Within PET-OMAD-S+D3(BJ) (machine-learned potential), HgIn2S4 (P-42m) is found to have a formation enthalpy of -0.5 eV atom⁻¹. Within DFT (PBEsol), rhombohedral ordered Sc0.75In0.25N (R-3m) is found to have a formation enthalpy of -1.5 eV atom⁻¹. rhombohedral AlW3 (R-3m) was studied in DFT (PBE) (remark: doubtful: it includes the strain energy of another functional's geometry), where its formation enthalpy equals 0.2 eV atom⁻¹. tetragonal In2AlSb3 (I-4m2) was studied in PET-MAD-S 1.6 (machine-learned potential), where its formation enthalpy equals -0.2 eV atom⁻¹. Within DFT (PBEsol), tetragonal MnPdPtNi9 (P4mm) is found to have a formation enthalpy of 0.0 eV atom⁻¹. Within vdW-DF-C09, IrOS (Cmmm) is found to have a formation enthalpy of -0.7 eV atom⁻¹. FeCoPt2 (Cmmm) was studied in DFT (PBEsol) (remark: doubtful: it includes the strain energy of another functional's geometry), where its formation enthalpy equals -0.1 eV atom⁻¹. Within PET-MAD-S 1.6 (machine-learned potential), cubic YPdGe (F-43m) is found to have a formation enthalpy of -0.9 eV atom⁻¹. Within PBE+SOC, orthorhombic PbBe4SSe4 (Imm2) (remark: doubtful: it includes the strain energy of another functional's geometry) is found to have a formation enthalpy of -0.6 eV atom⁻¹. Within PET-OMAD-S (machine-learned potential), monoclinic AlGa5N6 (Cm) is found to have a formation enthalpy of -0.8 eV atom⁻¹. Within revPBE, hexagonal LiNbNCl (P-6m2) (remark: doubtful: it includes the strain energy of another functional's geometry) is found to have a formation enthalpy of -0.6 eV atom⁻¹. A sheet of BiSbSe3 was studied in DFT (LDA), where its formation enthalpy equals -0.3 eV atom⁻¹. Hg6Se3TeS2 (P2) was studied in DFT (PBE) (remark: doubtful: it includes the strain energy of another functional's geometry), where its formation enthalpy equals -0.1 eV atom⁻¹. rhombohedral LiTiO2 (R3m) was studied in SevenNet-0 (machine-learned potential), where its formation enthalpy equals -2.6 eV atom⁻¹. tetragonal ordered W0.5Mo0.5O3 (P4mm) was studied in AM05 (remark: doubtful: it includes the strain energy of another functional's geometry), where its formation enthalpy equals -2.1 eV atom⁻¹. Within MACE-MPA-0 (machine-learned potential), Sr2SnNbO6 (P4/mmm) is found to have a formation enthalpy of -2.6 eV atom⁻¹.